Simulation summary

DFT (r2SCAN) run on amorphous InGaZnO4 (cooled at 270 K/ps), O atom (bonded to 1 Ga and 2 Zn; to 1 Ga and 3 Zn without the defect; 3.12 Å from the defect) at an O vacancy holding one H (charge -1; as H on metal; the missing O was bonded to 2 In and 1 Ga; nearest metals Zn at 1.5 Å, In at 1.9 Å, Zn at 2.1 Å, Zn at 2.6 Å and Ga at 3.0 Å) (remark: not checked against measurements; a learned potential made the glass; metals trap two of the electrons, and in HSE06 such forms are almost never as stable as charge +1; includes a lasting rearrangement of the glass; without the cell's charged background, about 0.2 eV higher per unit of positive charge; with the core hole its sign may differ) finished: initial-state O 1s binding-energy shift (relative to its element's mean in the defect-free film) = -0.24 eV, initial-state O 1s binding-energy shift (relative to the same atom without the defect) = -0.42 eV